Within r2SCAN, the YPb3/diamond(110) interface is found to have an interfacial energy per unit area (γ_int) of 3.75 J/m².